NbNa3O8 (I-42m) ((001) in-plane biaxial strain of +2%) was studied in PET-OMAD-S (machine-learned potential), where its energy difference ΔE with respect to the unstrained lattice equals 3.716 meV atom⁻¹ and its mean in-plane stress (negative in compression) equals 2.282 GPa.

A sheet of GeSb2SeTe3 (+4% biaxial strain in its plane) was studied in r2SCAN meta-GGA, where its energy difference ΔE with respect to the unstrained lattice equals 22.93 meV atom⁻¹ and its average in-plane stress (tensile positive) equals 4.137 N/m.

In2Al2PAs3 (Cm) (-1.6% uniaxial strain along [010]) was studied in PET-OMAD-S (machine-learned potential), where its energy difference ΔE with respect to the unstrained lattice equals 1.651 meV atom⁻¹ and its stress along the uniaxial loading direction (positive for tension) equals -1.349 GPa.

A two-dimensional structure of BiLiBr4 (isotropic in-plane strain of -0.5%) was studied in DFT (PBEsol), where its energy difference ΔE with respect to the unstrained lattice equals 0.210 meV atom⁻¹ and its average in-plane stress (tensile positive) equals -0.131 N/m.

A sheet of GaTe (+1.5% biaxial strain in its plane) was studied in SevenNet-l3i5+D3(BJ) (machine-learned potential), where its energy difference ΔE with respect to the unstrained lattice equals 3.307 meV atom⁻¹ and its average in-plane stress (tensile positive) equals 0.957 N/m.

A-Gd2O3 ((0001) in-plane biaxial strain of -1%) was studied in rigid-ion Morse (force field), where its energy difference ΔE with respect to the unstrained lattice equals 1.803 meV atom⁻¹ and its mean in-plane stress (negative in compression) equals -1.977 GPa.

Within PET-OMAD-S (machine-learned potential), WMoN2 (P3m1) (+3% biaxial strain in the (10-10) plane, other dimensions held) is found to have an energy difference ΔE with respect to the unstrained lattice of 40.73 meV atom⁻¹ and a mean in-plane stress (negative in compression) of 18.25 GPa.

Within MACE-MPA-0 (machine-learned potential), SiO2 (C2/c) ((010) in-plane biaxial strain of -0.8%) is found to have an energy difference ΔE with respect to the unstrained lattice of 0.542 meV atom⁻¹ and a mean in-plane stress (negative in compression) of -0.691 GPa.

β-SiC ((111) in-plane biaxial strain of +1%) was studied in rSCAN, where its energy difference ΔE with respect to the unstrained lattice equals 3.858 meV atom⁻¹ and its mean in-plane stress (negative in compression) equals 5.964 GPa.

Within PET-MAD-S 1.6 (machine-learned potential), ScAl3N4 (Pm-3m) (+3% uniaxial strain along [110], other dimensions held) is found to have an energy difference ΔE with respect to the unstrained lattice of 13.08 meV atom⁻¹ and a stress along the uniaxial loading direction (positive for tension) of 14.89 GPa.

3R-MoS2 (R3m) (+2.25% biaxial strain in the (0001) plane, other dimensions held) was studied in PBE+D3(BJ), where its energy difference ΔE with respect to the unstrained lattice equals 14.45 meV atom⁻¹ and its mean in-plane stress (negative in compression) equals 5.996 GPa.

PtZrSi (Pnma) ((001) in-plane biaxial strain of +1.5%) was studied in DFT (PBEsol), where its energy difference ΔE with respect to the unstrained lattice equals 7.851 meV atom⁻¹ and its mean in-plane stress (negative in compression) equals 5.127 GPa.

zinc-blende BiGa (+1.6% [001] uniaxial strain, lateral dimensions fixed) was studied in r2SCAN meta-GGA, where its energy difference ΔE with respect to the unstrained lattice equals 1.590 meV atom⁻¹ and its stress along the uniaxial loading direction (positive for tension) equals 0.984 GPa.

Within r2SCAN+D3(BJ), ordered Sb2Se0.5Te2.5 (P1) ((010) in-plane biaxial strain of -0.5%) is found to have an energy difference ΔE with respect to the unstrained lattice of 0.296 meV atom⁻¹ and a mean in-plane stress (negative in compression) of -0.281 GPa.

Within MACE-MPA-0 (machine-learned potential), AlGa2N3 (Cm) ((001) in-plane biaxial strain of +1.5%, no out-of-plane cell relaxation) is found to have an energy difference ΔE with respect to the unstrained lattice of 6.029 meV atom⁻¹ and a mean in-plane stress (negative in compression) of 5.541 GPa.

Within r2SCAN+rVV10, PbYPS (P4/mmm) ((001) in-plane biaxial strain of -1.5%) is found to have an energy difference ΔE with respect to the unstrained lattice of 7.844 meV atom⁻¹ and a mean in-plane stress (negative in compression) of -3.564 GPa.

Within PET-OMAD-S (machine-learned potential), Co3NiSi4 (R3) (-1% biaxial strain in the (11-20) plane) is found to have an energy difference ΔE with respect to the unstrained lattice of 2.776 meV atom⁻¹ and a mean in-plane stress (negative in compression) of -4.231 GPa.

Within SevenNet-l3i5 (machine-learned potential), NbO2 (C2/m) ((100) in-plane biaxial strain of -1.2%) is found to have an energy difference ΔE with respect to the unstrained lattice of 1.977 meV atom⁻¹ and a mean in-plane stress (negative in compression) of -1.848 GPa.

Within DFT (PBE), ordered Mg0.5Zn0.5O (P-4m2) (sheared by +1.5% between the [100] and [001] axes) is found to have an energy difference ΔE with respect to the unstrained lattice of 0.605 meV atom⁻¹ and a shear stress σ_s of 1.066 GPa.

Within DFT (PBEsol), ordered Mo0.25W0.75 (Fm-3m) ((001) in-plane biaxial strain of +2%) is found to have an energy difference ΔE with respect to the unstrained lattice of 19.87 meV atom⁻¹ and a mean in-plane stress (negative in compression) of 10.81 GPa.

Within r2SCAN+rVV10, ZrSiTe (P4/nmm) (ε_[110] = -2%, uniaxial) (remark: doubtful: it relaxed to a cell whose proportions differ from the given one's by over 8%) is found to have an energy difference ΔE with respect to the unstrained lattice of 4.755 meV atom⁻¹ and a stress along the uniaxial loading direction (positive for tension) of -3.541 GPa.

Within PET-OMat-S+D3(BJ) (machine-learned potential), VNb2TaO10 (Pm) ((001) in-plane biaxial strain of -2.25%) is found to have an energy difference ΔE with respect to the unstrained lattice of 9.638 meV atom⁻¹ and a mean in-plane stress (negative in compression) of -5.250 GPa.

Within PET-OMat-S (machine-learned potential), L11 CuNi ((0001) in-plane biaxial strain of +2%, no out-of-plane cell relaxation) is found to have an energy difference ΔE with respect to the unstrained lattice of 11.04 meV atom⁻¹ and a mean in-plane stress (negative in compression) of 7.525 GPa.

Zn2SnGeO6 (R3) (+1% biaxial strain in the (0001) plane) was studied in rigid-ion Morse (force field), where its energy difference ΔE with respect to the unstrained lattice equals 2.486 meV atom⁻¹ and its mean in-plane stress (negative in compression) equals 3.847 GPa.

Within DFT-LDA, α-GeTe (R3m) (+1.5% [11-20] uniaxial strain, lateral dimensions fixed) is found to have an energy difference ΔE with respect to the unstrained lattice of 1.948 meV atom⁻¹ and a stress along the uniaxial loading direction (positive for tension) of 1.585 GPa.

Within PET-MAD-S 1.6 (machine-learned potential), ordered BiTe0.25Se0.75 (R-3m) ((0001) in-plane biaxial strain of +2%, no out-of-plane cell relaxation) is found to have an energy difference ΔE with respect to the unstrained lattice of 9.990 meV atom⁻¹ and a mean in-plane stress (negative in compression) of 2.617 GPa.

AuCrTe2 (P-3m1) (-2% biaxial strain in the (11-20) plane) was studied in PET-OMat-S (machine-learned potential), where its energy difference ΔE with respect to the unstrained lattice equals 4.031 meV atom⁻¹ and its mean in-plane stress (negative in compression) equals -1.364 GPa.

ordered Sn0.5Ge0.5O (P4/nmm) ((001) in-plane biaxial strain of +3%) was studied in rev-vdW-DF2, where its energy difference ΔE with respect to the unstrained lattice equals 15.05 meV atom⁻¹ and its mean in-plane stress (negative in compression) equals 4.986 GPa.

Within SevenNet-l3i5 (machine-learned potential), ordered Hg0.5Zn0.5S (Cm) ((010) in-plane biaxial strain of -0.75%) is found to have an energy difference ΔE with respect to the unstrained lattice of 0.698 meV atom⁻¹ and a mean in-plane stress (negative in compression) of -0.632 GPa.

stannite-type SnZnCu2Se4 (ε_[001] = -2%, uniaxial) was studied in PET-OMat-S (machine-learned potential), where its energy difference ΔE with respect to the unstrained lattice equals 1.158 meV atom⁻¹ and its stress along the uniaxial loading direction (positive for tension) equals -0.760 GPa.

Within SevenNet-l3i5 (machine-learned potential), Bi4AsO4Br (C2/m) (-3% biaxial strain in the (001) plane, other dimensions held) is found to have an energy difference ΔE with respect to the unstrained lattice of 13.49 meV atom⁻¹ and a mean in-plane stress (negative in compression) of -3.801 GPa.

wolframite-type WNiO4 ((100) in-plane biaxial strain of -3%, no out-of-plane cell relaxation) was studied in DFT (PBEsol) (remark: doubtful), where its energy difference ΔE with respect to the unstrained lattice equals 28.51 meV atom⁻¹.